Computed values

diamond cubic elemental silicon, $\mathrm{Al_{Si}}$-$\mathrm{Cr_{i}}$ associate, charge 0, spin 5/2, about C3v symmetry, nucleus: Si with 4 Si at 2.35 to 2.36 Å, 4.5 Å from the atom with the most spin, mean of 6 alike
functional: PBEsol on HSE06 geometries
N↑ − N↓ in the atom's Voronoi cell: 0.012 electrons

monoclinic hafnium(IV) oxide (P2$_{1}$/c), $\mathrm{Mo_{i}}$, charge -3, spin 1/2, about C1 symmetry, nucleus: Hf with 7 O at 2.10 to 2.28 Å and 1 Mo at 2.55 Å, 2.55 Å from the atom with the most spin
functional: DD-PBE0 on HSE06 geometries
remark: this charge is never the stable one
N↑ − N↓ in the atom's Voronoi cell: 0.173 electrons